DFT results

## gaseous Mo(MeCp)2, name: bis(methylcyclopentadienyl)molybdenum
ωB97M-V//ωB97X-D3(BJ) results
E(cation, optimized) − E(cation, neutral geometry): -0.15 eV
E(anion//anion) − E(anion//neutral): 0.00 eV

## gaseous SnCl2I, name: dichloroiodotin
ωB97M-V//ωB97X-D3(BJ) results
E(cation, optimized) − E(cation, neutral geometry): -0.87 eV
E(anion//anion) − E(anion//neutral): -0.75 eV